r²SCAN run on O-deficient site (V_O) with added H close to the a-HfO2/a-In2O3 interface, 5.4 Å into the amorphous HfO2 from interface 1 (remark: one site in one model; the defect moves or rebonds away from this site; a lower structure may be missing; the passivant doesn't stay bonded at the defect; includes a wider rearrangement of the stack; not checked against measurements) finished: H dissociation energy to interstitial H 5.4 Å into a-HfO2, E_F at the VBM of a-In2O3 = 0.14 eV, H binding energy relative to interstitial H 5.4 Å into a-HfO2, positive if bound, E_F at midgap of a-In2O3 = 0.14 eV, binding energy versus interstitial H 5.4 Å into amorphous HfO2, positive if bound, n-type limit with E_F at the a-In2O3 CBM = 0.14 eV